Mg₂SSe (space group R3m) by DD-r2SCANH with spin-orbit coupling -> calculated E_gap 4.64 eV